{"compound": "InAl2NAs2", "space_group": "P3m1", "system": "(11-20) surface, 5.8 Å film", "method": "PET-OMat-S (machine-learned potential)", "γ_surf [J/m^2]": 0.69}
{"compound": "BaPd2Sn2", "space_group": "P4/nmm", "system": "(100) face, 4.7 Å slab", "method": "PBEsol", "γ_surf [J/m^2]": 0.79}
{"compound": "RbMnSe2", "space_group": "I-4m2", "system": "(100) face, 5.9 Å slab", "method": "vdW-DF-cx", "remark": "doubtful: it includes the strain energy of another functional's geometry", "γ_surf [J/m^2]": 0.59}
{"compound": "Sc6In2O", "space_group": "Fm-3m", "system": "(111) face, 5.1 Å slab", "method": "PBEsol", "γ_surf [J/m^2]": 1.38}